harmonic transition-state theory on r²SCAN+rVV10//rev-vdW-DF2 run on the reaction Ru(C2H5)Cp(CO)2* → Ru(C2H4)Cp(CO)2* + H* on Ru(10-15) precovered with 4.1 C2H5 per nm², 1.69 nm² cell (remark: the same calculation in rev-vdW-DF2 missed its lab check on clean surfaces' barriers; any barrier to entering the layer is left out; may be too fast, as any rise to the separated fragments isn't counted) finished: common logarithm of the reaction probability per surface collision from the gas phase at 300 °C, layer blocking not included = 0.0